Calculated properties

We ran PBEsol on rescaled r2SCAN geometries on the Cᵢ defect in Ta₂N [P3̄1m, trigonal] (energetically preferred site, relative to C in diamond) (remark: not checked against measurements; the lowest interstitial has a host atom off its site, which may take a high barrier to reach; in the undisturbed crystal it would dissolve less, bind to vacancies more strongly and perhaps move faster) and found that its dissolution energy neglecting zero-point vibrations is -0.30 eV.
When the bound Cl–vacancy pair, with the vacancy on the Ta site, in TaB₂ [P6/mmm, hexagonal] (Cl coordination: 10 B + 2 Ta, vacancy E_f included, Cl ref.: HCl with H₂ evolved, Ta ref.: pure element) is calculated with DFT (r2SCAN) (remark: not checked against measurements; the real crystal is probably full of vacancies, unlike this ideal one), the dissolution energy neglecting zero-point vibrations is 7.88 eV and the heat of solution with zero-point correction is 7.88 eV.